crystal & case & method & remark & thermochemical onset at 0 K [eV] \\
\hline
gas-phase dissociative ionization e⁻ + EtCpH → C7H9 (SMILES C[CH]C1=CC=CC1) + H⁺ + 2 e⁻ & parent molecule: 1-ethylcyclopentadiene & r2SCAN-D4//ωB97X-D3(BJ) & - & 16.62 \\
the gas-phase ion-pair formation e⁻ + BMe2(OH2) → BMe2⁻ + H2O⁺ + e⁻ & - & r2SCAN-D4//ωB97X-D3(BJ) & not checked against measurements & 12.75 \\
gas-phase dissociative electron attachment e⁻ + FeCp(SiH3)(CO)2 → Fe(SiH3)(CO)2 + Cp⁻ & - & r2SCAN-D4//ωB97X-D3(BJ) & not checked against measurements; the double hybrid and the other functionals disagree; a ground state's spin is unsure & 2.64 \\
gas-phase ion-pair formation e⁻ + NHiPr → (CH3)2CNH⁺ + H⁻ + e⁻ & parent molecule: isopropylaminyl radical & CCSD(T)//ωB97X-D3(BJ) & not checked against measurements & 9.39 \\
the gas-phase dissociative electron attachment e⁻ + ZnMe(NC4H8) → Zn(NC4H8) + CH3⁻ & ligand: pyrrolidino & ωB97M-V//ωB97X-D3(BJ) & not checked against measurements & 3.21 \\
gas-phase dissociative electron attachment e⁻ + Hmmp → CH3OCHC(CH3)2OH⁻ + H & parent molecule: 1-methoxy-2-methyl-2-propanol & ωB97M-V//ωB97X-D3(BJ) & not checked against measurements & 3.69 \\
gas-phase dissociative electron attachment e⁻ + HfCp(NH2)3 → Hf(NH2)3⁻ + Cp & - & B2GP-PLYP-D3(BJ)//ωB97X-D3(BJ) & not checked against measurements & 4.18 \\
the gas-phase dissociative ionization e⁻ + SiMe2F2 → SiMe2F⁺ + F + 2 e⁻ & - & CCSD(T)//ωB97X-D3(BJ) & not checked against measurements & 13.83 \\